DFT results

[DFT-LDA] HfTi3Si4 (Pm), +1.5% shear strain between [100] and [010]: computed bandgap = 0.0 eV
[DFT (r2SCAN)] SrAl2HfO6 (R32): volume = 10 Å³ per atom
[revPBE] NbNiSi (F4̄3m): computed bandgap = 0.0 eV
[DFT (r2SCAN)] Re₃S₄Se₂, 2D form: work function φ = 4.3 eV
[DFT-LDA] WMoTe₄, 2D form: conduction band minimum below the vacuum level = 3.9 eV
[rSCAN] Sn2Pt2S7Se (Cm): computed direct band gap = 1.339 eV
[PBE+U] FeTl₂F₈ (P2₁/c): unit-cell parameter a = 6.133 Å, cell parameter along the b axis = 4.682 Å, lattice parameter c = 12.31 Å, β (conventional cell) = 108.1 °
[PBE+D3(BJ)] elemental selenium (P3₁21), +1.5% uniaxial deformation along [0001], cell otherwise fixed: average nearest-neighbor distance ⟨dNN⟩ = 2.445 Å, minimum distance from Se to its nearest neighbors = 2.445 Å, longest Se bond length in the first coordination shell = 2.445 Å